Calculated properties

HfZrZnGa (F222); PET-OMat-S (machine-learned potential); atomic volume: 18.4 A^3/atom
K2InScS4 (P-3m1); HSE06 (remark: without LO-TO splitting); top zone-centre optical mode: 360 cm^-1
SrNbF7 (P21/m, no. 11); r2SCAN+D3(BJ)-ATM (remark: doubtful); electron band mass: 8.67 m0
Cu2InGaSe4 (I-4, no. 82); PET-MAD-S 1.6 (machine-learned potential); heat of formation: -0.47 eV atom⁻¹